| Crystal | System | Theory | Remark | Result |
|---|---|---|---|---|
| MoCl4* → MoCl3* + Cl* on Mo(110) precovered with 5.3 H/nm² | cell cross-section 1.12 nm^2 | RPBE//rev-vdW-DF2 | the barrier may be too low, as DFT didn't follow the whole path; any barrier to entering the layer is left out | energy of the transition state relative to the gas-phase reactant -3.22 eV |
| reaction O2* → 2 O* on Rh(111) precovered with 1.3 hfac per nm² | 1.57 nm² cell, hfac: hexafluoroacetylacetonate | r2SCAN+rVV10//rev-vdW-DF2 | the same calculation in rev-vdW-DF2 missed its lab check on clean surfaces' barriers; any barrier to entering the layer is left out; the slab's lower magnetic state isn't used | energy of the transition state relative to the gas-phase reactant -1.51 eV |
| splitting of surface-bound N2H4 into 2 surface-bound NH2 fragments on ruthenium(0001) with a pre-existing chlorine coverage of 5.9 atoms per nm² | cell cross-section 1.02 nm^2 | optB88-vdW//rev-vdW-DF2 | the same calculation in rev-vdW-DF2 missed its lab check on clean surfaces' barriers; any barrier to entering the layer is left out | energy of the transition state relative to the gas-phase reactant -1.45 eV |
| N2H4* → NH2NH* + H* on Ir(211) precovered with 12.8 F/nm² | cell cross-section 1.09 nm^2 | RPBE//rev-vdW-DF2 | any barrier to entering the layer is left out | energy of the transition state relative to the gas-phase reactant -0.67 eV |
| Ti(CH3CH(CH3)O)4* → Ti(CH3CH(CH3)O)3* + CH3CH(CH3)O* on Si-terminated C54-TiSi2(111) with 13.2 H nm⁻² preadsorbed | cell cross-section 1.82 nm^2 | rev-vdW-DF2 | this method missed its lab check on clean surfaces' barriers; the layer has a lower arrangement that the search missed; the saddle has no imaginary mode on a rigid slab; the surface itself rearranges; the search may have missed a lower arrangement of the layer; may include a further rebuilding of the surface; any barrier to entering the layer is left out | energy of the transition state relative to the gas-phase reactant -0.50 eV |
| MoF5* → MoF4* + F* on the Si-terminated tetragonal MoSi2(112) surface with 6.5 CH3/nm² preadsorbed | cell cross-section 1.24 nm^2 | RPBE//rev-vdW-DF2 | the layer has a lower arrangement that the search missed; the saddle has no imaginary mode on a rigid slab; the surface itself rearranges; the layer rearranges into a higher form than its reference, and a lower one may exist; may include a further rebuilding of the surface | energy of the transition state relative to the gas-phase reactant 1.52 eV; energy of the transition state less that on the clean surface, both relative to the gas 3.06 eV |